[DLPNO-CCSD(T)/CBS//B3LYP-D4 plus ωB97M-V/SMD solvation] reaction H₂O₂ + GeH(OH)₂(SiH₃) → H₂O + GeH(OH)₂(OSiH₃) in aqueous solution, undissociated molecules at 1 mol/L in pure water, no explicit solvent (remark: checked against only a few measurements): ΔG of reaction (25 °C) = -464.0 kJ/mol
[LC-ωPBE-D3(BJ)/SMD//B3LYP-D4] aqueous reaction H3PO4 + Si(OH)3(OSiF(OH)2) → SiF(OH)2(OP(O)(OH)2) + Si(OH)4, undissociated molecules at 1 mol/L in pure water, no explicit solvent (remark: checked against only a few measurements): ΔG of reaction (25 °C) = 15.0 kJ/mol
[r²SCAN-D4/SMD//B3LYP-D4] the aqueous reaction HF + SiH3(GeH3) → SiH2F(GeH3) + H2, undissociated molecules at 1 mol/L in pure water, no explicit solvent (remark: checked against only a few measurements; the continuum hydrates HF too weakly): ΔG of reaction (25 °C) = -86.2 kJ/mol
[LC-ωPBE-D3(BJ)/SMD//B3LYP-D4] reaction H₂O + GeHF(GeH₃)₂ → H₂ + GeF(OH)(GeH₃)₂ in aqueous solution, undissociated molecules at 1 mol/L in pure water, no explicit solvent (remark: checked against only a few measurements): ΔG of reaction (25 °C) = -13.7 kJ/mol
[r²SCAN-D4/SMD//B3LYP-D4] reaction H₂O + SiF(OH)₂(SiH₃) → SiF(OH)₃ + SiH₄ in aqueous solution, undissociated molecules at 1 mol/L in pure water, no explicit solvent (remark: checked against only a few measurements): ΔG of reaction (25 °C) = -124.2 kJ/mol
[DLPNO-CCSD(T)/CBS//B3LYP-D4 plus ωB97M-V/SMD solvation] formation of Mo(O)₂Br(OH) and Mo(O)₂(OH)₂ from HBr and Mo(O)₂(OH)(OMo(O)₂(OH)) in an aqueous medium, undissociated molecules at 1 mol/L in pure water, no explicit solvent (remark: checked against only a few measurements): ΔG of reaction (25 °C) = -13.6 kJ/mol
[r²SCAN-D4/SMD//B3LYP-D4] the aqueous reaction H2O + Si(OH)3(OSiF(OSi(OH)3)2) → Si(OH)4 + Si(OH)3(OSiF(OH)(OSi(OH)3)), undissociated molecules at 1 mol/L in pure water, no explicit solvent (remark: checked against only a few measurements): ΔG of reaction (25 °C) = 10.0 kJ/mol
[r²SCAN-D4/SMD//B3LYP-D4] reaction HCl + Si(OH)₃(SiH₃) → SiCl(OH)₃ + SiH₄ in aqueous solution, undissociated molecules at 1 mol/L in pure water, no explicit solvent (remark: checked against only a few measurements): ΔG of reaction (25 °C) = -115.1 kJ/mol